We ran r2SCAN+U on LiMn2(PO4)2 (P21) and found that its hole effective mass along c is 1.3 m_0.